ordered HgS₀.₇₅Te₀.₂₅ (Cm, #8) by PET-OMat-S (machine-learned potential) -> lowest optical-branch frequency at the BZ center (negative for an imaginary mode) 14.65 cm^-1
YCa₂Ba (P4/mmm, #123) by GGA-PBEsol -> lowest optical-branch frequency at the BZ center (negative for an imaginary mode) 49.68 cm^-1
SrNa₂GeCl₆ (R3, #146) by MACE-MPA-0 (machine-learned potential) -> lowest optical-branch frequency at the BZ center (negative for an imaginary mode) 70.33 cm^-1
Ni₂Ta₃ (I4/mmm, #139) by HISS -> lowest optical-branch frequency at the BZ center (negative for an imaginary mode) 114.4 cm^-1
Zn₂Cd₂Se₃Te (Pm, #6), sheared by +4.5% between the [001] and [010] axes by GGA-PBEsol -> lowest optical-branch frequency at the BZ center (negative for an imaginary mode) 32.85 cm^-1
SnGe₅ (Imm2, #44), (010) biaxial strain, ε = +4.5% by r²SCAN -> lowest optical-branch frequency at the BZ center (negative for an imaginary mode) 68.44 cm^-1
W₃Ti (P4/mmm, #123) by EAM (force field) -> lowest optical-branch frequency at the BZ center (negative for an imaginary mode) 118.4 cm^-1
CuAuF₆ (R3̄, #148) by GGA-PBEsol -> lowest optical-branch frequency at the BZ center (negative for an imaginary mode) 71.36 cm^-1
C40 vanadium disilicide, (112̄0) biaxial strain, ε = +1% by r²SCAN -> lowest optical-branch frequency at the BZ center (negative for an imaginary mode) 158.7 cm^-1
AlGaIn₃N₅ (R3m, #160) by PET-OMAD-S (machine-learned potential) -> lowest optical-branch frequency at the BZ center (negative for an imaginary mode) 55.82 cm^-1, Tr(κ_L)/3 at 300 K 45.54 W m⁻¹ K⁻¹, basal-plane (⊥ c) lattice thermal conductivity at T = 300 K 55.88 W m⁻¹ K⁻¹, average lattice thermal conductivity of the isotopically pure crystal at 300 K 46.61 W m⁻¹ K⁻¹
TiHfAsP (P6₃mc, #186) by GGA-PBEsol -> lowest optical-branch frequency at the BZ center (negative for an imaginary mode) 88.97 cm^-1, ab-plane electron-phonon resistivity at 300 K 24.88 micro-ohm cm, ρ_ph(300 K) along c 34.60 micro-ohm cm, total EPC strength λ 0.155, 300 K electron mean free path 11.53 nm
ordered InAs₀.₈Sb₀.₂ (R3m, #160), ε = +1.5% along [112̄0], all other strain components zero by PET-MAD-S 1.6 (machine-learned potential) -> lowest optical-branch frequency at the BZ center (negative for an imaginary mode) 29.19 cm^-1
Cs2ScO6Cl (Fm-3m) by DFT-LDA -> lowest optical-branch frequency at the BZ center (negative for an imaginary mode) -484.2 cm^-1
NiIrBa₂O₆ (Fm3̄m, #225), +3% biaxial (001) strain at constant perpendicular cell length by r²SCAN -> lowest optical-branch frequency at the BZ center (negative for an imaginary mode) 106.9 cm^-1
ordered PbS₀.₈Te₀.₂ (R3̄m, #166) by PET-OMat-S (machine-learned potential) -> lowest optical-branch frequency at the BZ center (negative for an imaginary mode) 19.29 cm^-1
TaPd2 (Cmcm), +1.6% biaxial strain in the (001) plane, other dimensions held by r²SCAN -> lowest optical-branch frequency at the BZ center (negative for an imaginary mode) 16.46 cm^-1
Li2SnO3 (Cmmm), +1.2% uniaxial strain along [100] by HSE -> lowest optical-branch frequency at the BZ center (negative for an imaginary mode) 254.2 cm^-1
titanium nitride (P6̄2m, #189) by SevenNet-0 (machine-learned potential) -> lowest optical-branch frequency at the BZ center (negative for an imaginary mode) 85.43 cm^-1
AlLa₃S (Pm3̄m, #221) by GGA-PBEsol -> lowest optical-branch frequency at the BZ center (negative for an imaginary mode) 38.46 cm^-1
PbBaBO₃Br (P3, #143) by r²SCAN -> lowest optical-branch frequency at the BZ center (negative for an imaginary mode) 52.27 cm^-1, mean electronic dielectric constant ε_∞ 3.138, static refractive index n(0) averaged over directions 1.771, birefringence (n_e − n_o) -0.025
SnInRhRu (F4̄3m, #216) by PET-OMat-S (machine-learned potential) -> lowest optical-branch frequency at the BZ center (negative for an imaginary mode) 141.4 cm^-1
In2GaAl2As5 (I-4m2) by GGA-PBEsol -> lowest optical-branch frequency at the BZ center (negative for an imaginary mode) 46.16 cm^-1, Tr(κ_L)/3 at 300 K 14.82 W m⁻¹ K⁻¹, basal-plane (⊥ c) lattice thermal conductivity at T = 300 K 17.55 W m⁻¹ K⁻¹, average lattice thermal conductivity of the isotopically pure crystal at 300 K 14.86 W m⁻¹ K⁻¹
V₂CAl (R3̄m, #166) by SevenNet-0 (machine-learned potential) -> lowest optical-branch frequency at the BZ center (negative for an imaginary mode) 139.9 cm^-1
Al₅N₃PAs (Imm2, #44) by PET-OMAD-S (machine-learned potential) -> lowest optical-branch frequency at the BZ center (negative for an imaginary mode) 76.45 cm^-1
Ta2WMoN4 (Amm2) by GGA-PBEsol -> lowest optical-branch frequency at the BZ center (negative for an imaginary mode) 153.9 cm^-1, total EPC strength λ 0.618, 300 K electron mean free path 4.763 nm
ferroelectric lithium tantalate (R3c, #161), (101̄0) biaxial strain, ε = -1.6% by GGA-PBEsol -> lowest optical-branch frequency at the BZ center (negative for an imaginary mode) 140.8 cm^-1, mean electronic dielectric constant ε_∞ 5.127, static refractive index n(0) averaged over directions 2.264 [observed: unstrained LiTaO3 (R3c): electronic permittivity = 4.497 (single crystal, in the basal plane, 300 K, polarized infrared reflectivity); unstrained LiTaO3 (trigonal, R3c): refractive index = 2.176 (at 633 nm)]
ordered Mg₀.₅Zn₀.₅Te (I4̄2d, #122), (110) biaxial strain, ε = +0.5% by HSE -> lowest optical-branch frequency at the BZ center (negative for an imaginary mode) 57.85 cm^-1
V3N (P6322) by r²SCAN -> lowest optical-branch frequency at the BZ center (negative for an imaginary mode) 69.04 cm^-1
Zr₂Hf₂CN₃ (P3m1, #156) by SevenNet-l3i5 (machine-learned potential) -> lowest optical-branch frequency at the BZ center (negative for an imaginary mode) 85.42 cm^-1
MgBaB₂O₅ (C2, #5), (100) biaxial strain, ε = +1% by HSE12s -> lowest optical-branch frequency at the BZ center (negative for an imaginary mode) 99.94 cm^-1
Cd5STe4 (I-4) by GGA-PBEsol -> lowest optical-branch frequency at the BZ center (negative for an imaginary mode) 40.55 cm^-1
CrFeB2 (Amm2) by SevenNet-l3i5 (machine-learned potential) -> lowest optical-branch frequency at the BZ center (negative for an imaginary mode) 199.6 cm^-1